Formula, Space group, System, Method, Remark, Result
LiInO2, R-3m, -, DFT (r2SCAN), doubtful, reciprocal of the direction-averaged inverse hole effective mass 1.797 m_e
MnSnSe4, P2/m, spin spiral with a rotation angle of 90°, HISS, -, maximum local spin moment 3.891 μB
TaWRhNi5, Amm2, -, hybrid DFT (HSE06), -, heat of formation -0.2 eV/atom
ZrTiTa12W2, Fm-3, +2% strain applied along the [110] axis, DFT (PBEsol), -, "density of states within about 0.4 eV of the Fermi energy 1.013 states/eV per atom; total energy per atom referenced to zero strain 2.748 meV atom⁻¹; uniaxial stress (+ tensile, − compressive) 2.565 GPa"
KCd2BO3F2, R32, -, DFT (PBEsol), -, lowest optical phonon frequency at Γ (imaginary shown as negative) -80.06 1/cm; one-third of the trace of the high-frequency dielectric tensor 2.386; polarization-averaged long-wavelength refractive index 1.545; birefringence Δn (ne − no) -0.108
HfCoGe2, P4/nmm, -, hybrid DFT (HSE06), -, density of states within about 0.2 eV of the Fermi energy 0.292 states/eV per atom; shear modulus (VRH average) 93.23 GPa; E_VRH 230.4 GPa; single-crystal elastic constant C11 251.3 GPa; single-crystal elastic constant C12 95.64 GPa; single-crystal elastic constant C13 101.1 GPa
KLi3S2, R-3m, -, MACE-MPA-0 (machine-learned potential), -, shear modulus (VRH average) 12.59 GPa; E_VRH 32.65 GPa; single-crystal elastic constant C11 58.61 GPa; single-crystal elastic constant C12 30.45 GPa; single-crystal elastic constant C13 0.62 GPa; single-crystal elastic constant C33 63.80 GPa
CsMg4N2As, P4/mmm, -, DFT (PBEsol), without LO-TO splitting, maximum zone-center phonon frequency (no LO-TO splitting) 479 1/cm
Mg2Y3, P4/mmm, -, DFT (PBEsol), -, lowest optical phonon frequency at Γ (imaginary shown as negative) 50.38 1/cm; reflectance R at λ = 589 nm 57.22 %; refractive index at a wavelength of 589 nm 2.765; 589 nm extinction coefficient 3.417; 193 nm extinction coefficient 2.144
BeHg3S4, P-43m, +2.4% biaxial strain in the (001) plane, DFT (PBEsol), -, effective mass of electrons 0.08 m_e
Ni2PtAl3, P3m1, -0.5% biaxial strain in the (10-10) plane, hybrid DFT (HSE06), -, calculated bandgap energy 0.0 eV
Rb3MnO4, I-42m, -, DFT (PBEsol), -, maximum local spin moment 1.396 μB
LuZnPTe, R-3m, -, HSE06+D3(BJ), -, calculated minimum direct band gap 0.708 eV
Zn6SSeTe4, P3m1, -, MACE-MPA-0 (machine-learned potential), -, volume per atom 27 Å³ per atom
Sc2Au2Cd3, R-3m, (0001) in-plane biaxial strain of -1.2%, PET-MAD-S 1.6 (machine-learned potential), -, total energy per atom referenced to zero strain 3.095 meV atom⁻¹; average in-plane stress (tensile positive) -2.077 GPa
wolframite-type InVO4, P2/c, (100) in-plane biaxial strain of +2%, PBE0, -, calculated minimum direct band gap 3.626 eV